DFT results

FE Hf0.5Zr0.5O2(111) (Pca2_1) between (111)-oriented platinum plates with no voltage across them, 6 cation planes thick, ordered alloy, fcc Pt strained to fit the film, abrupt single-domain model, polarization counted from cubic fluorite, with Y in place of all the outermost cations and 1/2 O removed for each outermost cation at its top interface; r2SCAN+rVV10 (remark: not checked against measurements; an electrode reconstructed); interface-averaged electron Schottky barrier in the up-polarized state minus that in the down-polarized state: -0.36 eV; excess energy of the P↑ state over the P↓ state: -0.05 J/m²; top-contact voltage for zero energy difference between opposite polarizations, to linear order: 0.09 V